Fe6H (P-4m2) was studied in r2SCAN, where its volume equals 10 Å³/atom. Within HSE06, orthorhombic titanium(III) oxide (Immm) is found to have a maximum on-site magnetic moment of 0.63 μB and a magnetization of 0.00 T. Within r2SCAN, In3Nb3W3N8 (P3) (no spin) is found to have a theoretical density of 9.43 g/cm3, a cohesion energy of 5.88 eV atom⁻¹ and a DOS at the Fermi level of 0.342 per eV per atom. Within HSE06, tetragonal AlGaCuPN₄ (I4̄) is found to have a theoretical E_g^dir of 3.88 eV and a theoretical E_gap with SO coupling of 2.98 eV. Within r2SCAN+U+rVV10, rhombohedral Cu₃Bi₂O₆ (R3̄m) is found to have a shear modulus of 19 GPa and an elastic modulus (E) of 55 GPa. KSbO3 (R-3) was studied in r2SCAN, where its shear modulus equals 36.9 GPa and its elastic modulus (E) equals 95.5 GPa. Within HSE06, hexagonal TiNd₃Sb₅ (P6₃/mcm) (remark: 4f levels left out) is found to have a theoretical bandgap energy of 0.0 eV. KBaFe3CoAs4 (Ccc2) (double counting: fixed, bands: r2scan, kelvin: 600) was studied in r2SCAN+DMFT at 600 K with a fixed double counting, paramagnetic, where its paramagnetic DMFT band gap equals 0.0 eV, its largest long-lived local moment of the paramagnet along a single axis from dynamical mean-field theory equals 0.86 μB and its maximum DMFT instantaneous local moment √⟨m_z²⟩ equals 2.07 μB. orthorhombic IrRh₄Zr (Cmmm) was studied in r2SCAN, where its theoretical density equals 12.98 g/cm3, its ΔE vs. competing phases equals 41 meV per atom, its cohesion energy equals 6.23 eV atom⁻¹ and its DOS at the Fermi level equals 1.03 per eV per atom. Cu2FeAlO5 (P-1) was studied in r2SCAN+U, where its theoretical density equals 5.25 g/cm3 and its ΔE vs. competing phases equals 73 meV per atom. orthorhombic Al₇La₃ (Cmcm) was studied in r2SCAN, where its shear modulus equals 46 GPa and its elastic modulus (E) equals 111 GPa. BiGaZrO5 (C2) was studied in r2SCAN+rVV10, where its volume equals 13 Å³/atom. Within r2SCAN, tetragonal NbBO₄ (I4₁/a) is found to have an E_form of -2.6 eV atom⁻¹. Within r2SCAN+U, orthorhombic Rh₄Ga₂FeMnO₁₂ (Pmm2) is found to have a theoretical density of 6.69 g/cm3. monoclinic Al₂MnO₅ (C2/c) was studied in HSE06 (remark: the magnetic order is undecided), where its net magnetization equals 0.0 μB/atom. tetragonal Os₂MgO₆ (P4₂/mnm) (transition: Néel) was studied in HSE06 fit to orders, Monte Carlo, where its T_N (HSE06, fit to magnetic configurations) equals 846 K. monoclinic Zn₂SbAs₃ (P2₁/c) (NSP calculation) was studied in r2SCAN+rVV10, where its E_form equals -0.2 eV atom⁻¹. Within r2SCAN, monoclinic In₂Ge (P2₁/m) is found to have a volume of 26 Å³/atom. hexagonal MnVSi (P6̄2m) was studied in r2SCAN, where its bulk elastic modulus equals 143 GPa. tetragonal RuMnO₄ (I4₁md) was studied in r2SCAN+U, where its E_form equals -1.6 eV atom⁻¹. Within r2SCAN, tetragonal CrVTiC (P4/nmm) is found to have a theoretical density of 5.71 g/cm3, a ΔE vs. competing phases of 100 meV per atom, a cohesion energy of 5.54 eV atom⁻¹ and a DOS at the Fermi level of 0.40 per eV per atom. tetragonal ZnVTi₂ (P4₂/mmc) was studied in r2SCAN, where its theoretical density equals 5.72 g/cm3, its ΔE vs. competing phases equals 38 meV per atom, its cohesion energy equals 3.98 eV atom⁻¹ and its DOS at the Fermi level equals 0.87 per eV per atom. Within r2SCAN, rocksalt scandium monoxide is found to have a theoretical density of 4.61 g/cm3, a cohesion energy of 6.55 eV atom⁻¹ and a DOS at the Fermi level of 0.453 per eV per atom. Within HSE06, cubic terbium trihydride (remark: 4f levels left out) is found to have a theoretical bandgap energy of 0.0 eV.